[RPBE-D3//r2SCAN+rVV10] AlMe3 adsorbed on fluorinated rutile SnO2(110), with 4.7 terminal F and 4.7 bridging F per nm², coverage 0.78 per nm², reacted: its Al on 2 F, rearranged, and in the adsorbate 1 Al-C bond opened and 1 C-C bond formed (remark: not checked against measurements; electrons probably enter the slab's conduction band, so it's sensitive to the cell and method; depends on the slab's thickness): reactive adsorption energy (against half a free Al2Me6 molecule) = -3.64 eV